ruthenium metal (No. 194), suspended (11-20)-oriented film, 0.95 nm in thickness,, 7 atomic layers, 300 K, current along [0001] by PBEsol on rescaled r²SCAN geometries (remark: not checked against measurements; functionals differ widely on its moments) => Sharvin conductance per unit width 15.5 G₀/nm, ballistic Landauer conductance per cross-sectional area G/A 1.27 ×10¹⁵ S/m², conductance per unit cross section relative to bulk in the ballistic limit 0.752, σ/σ_bulk (same constant τ) 0.364, majority-spin fraction of the ballistic conductance 50 %
unrelaxed (coherent) Ge0.875Sn0.125(001)-(2×1) layer with the in-plane lattice of Ge, −1.9% strain, H-terminated surface, reaction H* + H* → H2(g) (recombinative desorption) at the two atoms of one dimer (Ge-H and Ge-H), 2.56 nm² cell by RPBE//r²SCAN+rVV10 (remark: not checked against measurements; one random arrangement of the alloy) => reaction energy including product desorption 0.70 eV, ΔEr to the adsorbed product state, prior to desorption 0.71 eV, E_des (product) -0.01 eV
silicon carbide (No. 216), perfect 0° (screw) dislocation, Burgers vector 1/2⟨110⟩, line along ⟨110⟩, core structure: shuffle set, in the middle of a six-membered ring, dipole array with cores 15 Å apart by HSE06 on r²SCAN geometries (remark: not checked against measurements) => E_core + Eel per unit length of dislocation 2.167 eV/Å
non-crystalline Si3N4 with 4.3 surface NH2 and 4.3 surface NH per square nanometer, dicarbonyl(methylcyclopentadienyl)(nitrosyl)molybdenum adsorbed on a full inhibitor layer of acetic acid (bound by AcOH + NH2* → C2H3O2* + NH3; 4.3 per nm²), 1.16 nm² cell, gas at 10 Pa by transition-state theory on rev-vdW-DF2//r²SCAN+rVV10 (remark: not checked against measurements; one patch of a glass that a learned potential made; the slab has a lower form; with estimated vibrations) => common logarithm of the fraction of sites occupied by the intact molecule at equilibrium at 250 °C, disregarding reactions -7.6